Computed values

* Ba1 La1 N4 Tc1 (No. 11): DFT-r2SCAN electron effective mass 1.40 m_e
* (NH4)2Zn5(HPO3)6·4H2O (No. 2): r2SCAN+rVV10 electron effective mass 1.30 m_e